{"compound": "MgVN2", "space_group": "R-3m", "system": "(11-20) surface, 8.7 Å film", "method": "PBEsol", "work function [eV]": 3.52}
{"compound": "Ba6ScAl3O12", "space_group": "Amm2", "method": "r2SCAN", "formation energy [eV per atom]": -3.14}
{"compound": "inverse Heusler Mn2CoGa (1 1 0)", "system": "thickness t = 6.0 Å", "method": "r2SCAN", "remark": "doubtful: the reference from which the result counts may be unsound", "surface energy [J/m²]": 1.60}
{"compound": "Sr4PbS5", "space_group": "#139", "method": "GAM", "hole mass (harmonic mean over directions) [m_e]": 0.312}